First-principles data

Bi2(SeO3)2(SeO4) (No. 15), Ge substitutional on Bi (Ge_Bi) by the study of a defect in DD-RSH-CAM (with r²SCAN's lattice and size correction) → defect's donor level by DD-RSH-CAM, below the conduction-band bottom 3.06 eV, defect's acceptor level by DD-RSH-CAM, above the valence-band top 3.52 eV, defect's deepest level by DD-RSH-CAM, from the nearer band edge 3.06 eV
Sm2MnTiO6 (No. 14) by r²SCAN+U+rVV10 → shear modulus 79 GPa, Young's modulus 206 GPa
Sc4PtGe3(001) surface (No. 25) by r²SCAN → adsorption energy of whole N2 in r2SCAN -0.63 eV
Hf5ZrN6(010) surface (No. 12) by r²SCAN → work function 2.15 eV